the study of adsorption in HSE06 (starting from r2SCAN's structures) run on Ni₁₂In₄N₃ (Im3̄m, no. 229), (1 0 0) slab finished: DFT-HSE06 adsorption energy of atomic nitrogen = -1.43 eV, DFT-HSE06 adsorption energy of atomic oxygen = -1.10 eV, ΔΔE_ads(N − O) from HSE06 hybrid DFT = -0.33 eV